Simulation summary

compound, space group, case, theory, remark, result
ScTaO4(010) surface, Pnc2, "outermost layer O, subsurface O and ScTa", r2SCAN, -, filled surface states above valence top 0.62 eV; tensile surface stress averaged over directions 2.6 N/m
Ba5Nb2O10, Cmc21, "(110) surface, ending in half a plane of Ba4O2 over O", r2SCAN, -, filled surface states above valence top 0.31 eV; tensile surface stress averaged over directions 0.6 N/m
RbLi6(BO3)2F(031) surface, Pnma, "outermost layer 2 Li, subsurface Rb", r2SCAN, -, filled surface states above valence top 1.02 eV; empty surface states below conduction bottom 0.83 eV; tensile surface stress averaged over directions -0.2 N/m
Y2CuO4(111) surface, Cmce, "outermost layer half a plane of O, subsurface 2 Y", r2SCAN, -, filled surface states above valence top 0.42 eV; tensile surface stress averaged over directions 1.1 N/m
BaMgCoF6(112) surface, C2/c, "outermost layer 4 F, subsurface MgCo", r2SCAN+U, -, filled surface states above valence top 0.15 eV; tensile surface stress averaged over directions 0.6 N/m
double perovskite Sr2InOsO6(010) surface, -, "outermost layer O, subsurface O", r2SCAN, -, filled surface states above valence top 0.14 eV; empty surface states below conduction bottom 0.62 eV; tensile surface stress averaged over directions -0.3 N/m
LaCrTeO6(10-10) surface, P-31c, "outermost layer Cr (out of CrTe), subsurface half a plane of O, half a plane of O, Te (out of CrTe) and La2O4", r2SCAN+U, -, filled surface states above valence top 0.11 eV; empty surface states below conduction bottom 0.96 eV; tensile surface stress averaged over directions 0.0 N/m
K4Ge(P2S6)2(11-1) surface, C2/c, "outermost layer S, subsurface half a plane of K, S, S and K", r2SCAN+rVV10, -, filled surface states above valence top 0.19 eV; tensile surface stress averaged over directions 0.0 N/m
Sr2Zr7O16(01-12) surface, R-3, "outermost layer half a plane of ZrO2, subsurface O", r2SCAN, -, filled surface states above valence top 0.29 eV; empty surface states below conduction bottom 0.17 eV; tensile surface stress averaged over directions 0.6 N/m
BaSeF(111) surface, C2/m, "outermost layer Se, subsurface F", r2SCAN+rVV10, -, filled surface states above valence top 0.20 eV; tensile surface stress averaged over directions 1.0 N/m
SrZnF4, I41/a, "(101) surface, ending in SrF over F", r2SCAN, -, filled surface states above valence top 0.24 eV; tensile surface stress averaged over directions 0.5 N/m
(NH4)3Ga2(PO4)3(110) surface, C2/c, "outermost layer HO, subsurface HO and N2H2P", r2SCAN, -, filled surface states above valence top 0.13 eV; tensile surface stress averaged over directions 0.8 N/m
Sm2SCl4(100) surface, C2/c, "outermost layer Cl, subsurface Sm", r2SCAN, 4f levels left out, filled surface states above valence top 0.13 eV; tensile surface stress averaged over directions 0.9 N/m
Rh2O3(II)-type Fe2O3, Pbcn, "(001) surface, ending in half a plane of O over O and Fe", r2SCAN+U, -, filled surface states above valence top 0.34 eV; empty surface states below conduction bottom 0.39 eV; tensile surface stress averaged over directions 1.2 N/m
AlTaO4(001) surface, C2/m, "outermost layer 2 O, subsurface Al", r2SCAN, -, filled surface states above valence top 0.39 eV; tensile surface stress averaged over directions 4.8 N/m
CaSi2B2O8(001) surface, P-1, "outermost layer O, subsurface 2 O", r2SCAN, -, filled surface states above valence top 0.41 eV; empty surface states below conduction bottom 1.17 eV; tensile surface stress averaged over directions 3.7 N/m